DFT results

Within r2SCAN+rVV10, a single O atom adsorbed on Ag(111) (remark: this method missed its lab check on barriers) is found to have a hopping barrier along the easiest diffusion direction of 0.330 eV.

a short-circuited Mo(110)/Hf0.5Zr0.5O2(001)/Mo(110) capacitor with a polar Pca2_1 film (8 cation planes thick, ordered alloy, bcc Mo strained to fit the film, abrupt single-domain model, polarization counted from cubic fluorite, with 1/2 O removed for each outermost cation at its top interface, polarized away from the top interface, planes counted from the interface that the polarization points away from) was studied in r2SCAN+rVV10 (remark: not checked against measurements), where its layer-resolved density of states at EF for cation layer 7 equals 0.0077 per eV per cation and its layer-resolved density of states at EF for cation layer 8 equals 0.16 per eV per cation.

Within rev-vdW-DF2, the reaction BC* → B* + C* on Ir(111) is found to have a d(B–C) at the transition state for the bond being cleaved of 2.16 Å, an imaginary frequency of the transition state (magnitude, rigid slab) of 334 cm⁻¹, a net adsorbate charge at the transition state from Bader analysis of 0.03 e and a ZPE correction to the forward barrier of -0.03 eV.

gaseous Ge(SH)4 (name: tetrakis(sulfanyl)germane) was studied in ωB97X-D3(BJ), where its zero-point energy correction equals 1.065 eV.

the isolated neutral Si–Ba diatomic system (pair energy minus the sum of the isolated-atom energies, lowest state found) was studied in scalar-relativistic r2SCAN (remark: not checked against measurements), where its interatomic potential energy U(r) at r = 0.25 Å equals 8177.1 eV, its interatomic potential energy U(r) at r = 0.3 Å equals 5445.4 eV, its interatomic potential energy U(r) at r = 0.35 Å equals 3716.1 eV, its interatomic potential energy U(r) at r = 0.4 Å equals 2598.7 eV, its interatomic potential energy U(r) at r = 0.45 Å equals 1881.2 eV and its interatomic potential energy U(r) at r = 0.5 Å equals 1407.4 eV.

Within HSE, a nearest-neighbor V_Ge–V_Si pair in zinc-blende Si0.5Ge0.5 [F-43m, cubic] (an ordered alloy, charge -1, spin 1/2, about C1 symmetry, nucleus: Si with 3 Ge at 2.40 to 2.51 Å, 5.75 Å from the atom with the most spin) (remark: the ground state is unsure; sensitive to the k-mesh; rough, as it's sensitive to the k-mesh; the isotropic part lacks core polarization) is found to have a smallest-magnitude principal value of the ²⁹Si hyperfine tensor of 65.5 MHz, a ²⁹Si principal hyperfine coupling constant (intermediate in magnitude) of 65.8 MHz and a silicon-29 hyperfine interaction along the principal axis of strongest coupling of 79.3 MHz.

A Zn atom (bonded to 4 O at 1.94 to 2.04 Å) in amorphous InGaZnO4 of low density (5.24 g/cm³) (defect-free, quenched sample 2) was studied in LAK on r2SCAN geometries (remark: such values missed their lab check; a learned potential made the glass; the sign means little, as η is near 1), where its C_Q (e²qQ/h) of ⁶⁷Zn equals -13.6 MHz.

A H_i center in c-BN (charge-state-specific ground-state geometry) was studied in HSE (remark: not checked against measurements), where its trace of the relaxation volume tensor for q = +1, EF at the VBM equals 4.0 Å³, its charge-state +1 relaxation volume, Fermi level pinned to the conduction band edge equals 4.5 Å³, its minimum dE_f/dε over defect orientations for biaxial tensile strain in the (001) plane, q = +1, EF at the VBM equals -173 meV/%, its (dE_f/dε_∥)_max over orientations, (001) biaxial strain, tension positive, q = +1, EF = E_VBM equals -127 meV/%, its minimum ∂E_form/∂ε over orientations, uniaxial tension along [110] with lateral relaxation, charge state +1, Fermi level at Ev equals -150 meV/% and its maximum strain derivative of the defect formation energy over orientations, uniaxial tension along [110], charge state +1, Fermi level at the VBM equals -25 meV/%.

Within transition-state theory on HSE06-D3(BJ)//r2SCAN+rVV10 with a ωB97M-V cluster correction, the reaction PCl3(g) → PCl2* + Cl* (dissociative adsorption) at the two atoms of one dimer (bare Si and bare Si) on otherwise Cl-passivated Si(001)-(2 × 1) surface (in-plane supercell area of 2.36 nm²) (remark: r2SCAN+rVV10 missed its lab check on barriers) is found to have a decadic logarithm of the rate of passage over the barrier (s⁻¹ per empty site) starting from gas at 1 Torr and 600 °C of 4.2, a decadic logarithm of the rate of passage over the barrier (s⁻¹ per empty site) starting from gas at 1 Torr and 800 °C of 3.7, a decadic logarithm of the rate of passage over the barrier (s⁻¹ per empty site) starting from gas at 1 Torr and 1000 °C of 3.4, a lg(k/s⁻¹) for passage over the barrier from the adsorbed state at 400 °C of 11.3, a lg(k/s⁻¹) for passage over the barrier from the adsorbed state at 600 °C of 11.7 and a lg(k/s⁻¹) for passage over the barrier from the adsorbed state at 800 °C of 12.0.

Within optB88-vdW//rev-vdW-DF2, SiCl2SiCl3* dissociation to SiCl3* + SiCl2* on NbSi2(10-12)-Si (remark: the same calculation in rev-vdW-DF2 missed its lab check; the saddle has no imaginary mode on a rigid slab) is found to have an activation energy (Ea) relative to the adsorbed reactant state of 0.53 eV.

The reaction [C11H19O2]* + Ru(tmm)(CO)3 → [C11H19O2]Ru(tmm)(CO)2* + CO (Ru(tmm)(CO)3 = tricarbonyl(trimethylenemethane)ruthenium) at a full inhibitor layer of 2,2,6,6-tetramethyl-3,5-heptanedione (enol) (bound by Hthd → C11H19O2* + ½ H2; 1.3 per nm²) on bare Cu(111) slab (1.48 nm² periodic slab, gas held at 10 Pa) was studied in transition-state theory on r2SCAN+rVV10 (remark: not checked against measurements; from a constrained structure, not a true saddle; with estimated vibrations), where its log10 of the net turnover frequency in s⁻¹ at 150 °C, neglecting competing reactions equals -17.0, its log10 of the net turnover frequency in s⁻¹ at 250 °C, neglecting competing reactions equals -13.8 and its log10 of the net turnover frequency in s⁻¹ at 350 °C, neglecting competing reactions equals -11.6.

Within HSE06 on r2SCAN geometries, a Ga atom (neighbours O at 1.86, 1.88, 1.89, 2.02 and 2.08 Å; nearest metal Ga at 3.03 Å; 2.83 Å from the defect) at interstitial H (charge +1; as a hydroxyl; nearest metals Ga at 2.5 Å, In at 2.7 Å, Ga at 2.8 Å, Zn at 2.8 Å and In at 2.9 Å) in amorphous phase of In-Ga-Zn-O with 2:2:1 cation stoichiometry (remark: such values missed their lab check; a learned potential made the glass) is found to have a ⁷¹Ga quadrupolar coupling constant C_Q of -20.2 MHz and an EFG asymmetry parameter η of 0.86.

Within RPBE, a 3-atom Ti cluster on Co(0001) (lowest flat-lying form) is found to have a shortest intracluster Ti–Ti distance of 3.16 Å, a min. distance to a surface cobalt atom of 2.16 Å, a net Bader charge of the cluster of 2.55 e, a cluster net spin magnetic moment from Hirshfeld analysis of 2.1 Bohr magnetons and an E_adh (vs. isolated cluster at its as-adsorbed geometry, positive if bound) of 11.16 eV.

atomic Br adsorbed on Si-terminated tetragonal MoSi2(112) precovered with 12.1 O per nm² (1.24 nm² cell) was studied in rev-vdW-DF2 (remark: this method missed its lab check on clean surfaces; the surface itself rearranges; the layer has a lower arrangement that the search missed; may include a further rebuilding of the surface), where its chemisorption or physisorption energy (negative if bound) equals -2.84 eV and its adsorption energy difference from the bare surface (positive if weaker) equals 0.41 eV.

gaseous In(O2CH) (name: (formato)indium) was studied in binary-encounter-Bethe (BEB) theory on Hartree-Fock orbitals with an ωB97M-V threshold (remark: not checked against measurements), where its electron-impact ionisation rate coefficient for Maxwellian electrons at kT = 2 eV equals 2.5e-16 m³/s, its electron-impact ionisation rate coefficient for Maxwellian electrons at kT = 3 eV equals 1.8e-15 m³/s, its electron-impact ionisation rate coefficient for Maxwellian electrons at kT = 5 eV equals 1.1e-14 m³/s and its electron-impact ionisation rate coefficient for Maxwellian electrons at kT = 10 eV equals 5.3e-14 m³/s.

one carbon atom introduced into the amorphous W2N structure (in one cell, at the most stable site, with nearby atoms W 2.04, W 2.05, W 2.17, W 2.21, W 2.22, W 2.42 Å away, without zero-point energy) was studied in PBEsol on rescaled r2SCAN geometries (remark: not checked against measurements; a learned potential made the glass), where its solution energy at the most stable site (per atom, from diamond) equals -0.38 eV.